Simulation summary

With RPBE on rescaled r²SCAN geometries, we obtain for He_i diffusion in titanium carbide (TiC) (Fm-3m) (at the energy minimum He displaces one C atom and sits on its lattice site) (remark: not checked against measurements; reaching this path from the most stable site may cost more) a migration barrier for diffusion in three dimensions (without zero-point energy) of 1.47 eV and a migration barrier for diffusion in three dimensions (with zero-point energy from r2SCAN) of 1.51 eV.

With PBE0-D3(BJ)/SMD//B3LYP-D4, we obtain for HF2⁻ etching of the Sn–O bond in Sn(OH)3–OZn(OH)(H2O)2 in aqueous solution, as a cluster model of an oxide of In, Ga, Zn or Sn such as IGZO or ITO (1 M etchant, 3 more waters treated explicitly, bond from the metal to the incoming group forms first) (remark: this method missed its lab check; includes the metal's uptake of water; the metal may hold too few waters; forms with a further bridge, which can be much lower, were left out) a Gibbs energy of the reactant complex relative to the separated reactants (25 °C) of -88.7 kJ/mol and a Gibbs energy of the first transition state relative to the separated reactants (Sn-F forms, 25 °C) of -50.0 kJ/mol.

Calculations on SiH2Cl2 adsorbed on Ge(100)-(2×1), with one SH and one H on each dimer, and every SH on the same side of the row (coverage 0.78 per nm², intact) with r²SCAN+rVV10 yield a net Bader charge on the adsorbate of -0.04 e and a vacuum level shift on adsorption of 0.19 eV.

Calculations on one nitrogen atom introduced into the amorphous Ta75Si25 structure (avg. over cells, w/o tunneling) with r²SCAN + harmonic transition-state theory (remark: not checked against measurements; the glass itself settled at a site, which makes this unsure; a most stable site has a host atom moved to another place, and a lower one may have been missed; for H in metallic glasses such barriers are mostly above the measured ones; a learned potential made the glass; may be off by several orders of magnitude) yield a log10 of the diffusivity in m²/s (25 °C) of -49.7, a log10 of the diffusivity in m²/s (100 °C) of -41.0 and a log10 of the diffusivity in m²/s (400 °C) of -25.6.

Calculations on the reaction Rh(acac)(cod)* → Rh(CH3C(O)CHC(CH2)O)(cod)* + H* on Rh(211) precovered with 5.6 CH3 per nm² (1.78 nm² cell, acac: acetylacetonate, cod: 1,5-cyclooctadiene) with harmonic transition-state theory on RPBE//rev-vdW-DF2 (remark: may be too fast, as any rise to the separated fragments isn't counted) yield a log10 of the reaction probability per collision from the gas (300 °C, if the layer doesn't block it) of -43.1.

Calculations on the band of the twist of BH2 bonded to Ge and Si (mixed with the Ge-B stretch of BH2 bonded to Ge and Si; one mode per cell) at the reacting site after the step BH3(g) + H* → BH2* + H2(g) (at a surface Ge atom next to Si) on Si(001)-2x1 with a chemisorbed H layer (cell covering 2.4 square nanometres) with r²SCAN+rVV10 (remark: the product may have lower forms) yield a harmonic wavenumber of 588 cm-1.

With PBEsol, we obtain for the band of the rock of CH3 bonded to three Ru (the higher in wavenumber of 2 such; one mode per cell) at the reacting site after the step AlMe2(OiPr) → AlMe(OiPr)* + Me* on bare ruthenium (0001) substrate (cell covering 1.0 square nanometres) (remark: such values missed their lab check in r2SCAN+rVV10; the product may have lower forms) a harmonic wavenumber of 480 cm-1.

Calculations on Se on O's site in β-Ga2O3 (C2/m) (on the O site with 3 Ga neighbours at a mean 1.91 Å, net spin 0 μB at charge +2 and 1 μB at charge +1) with HSE06 (remark: a lower electronic state was found; one charge is never the lowest (negative U); one vibration describes it poorly; the host also self-traps holes; such barriers missed their lab check, and real ones can be far lower) yield a classical capture barrier from the configuration-coordinate curves (hole capture at charge +1) of 0.01 eV.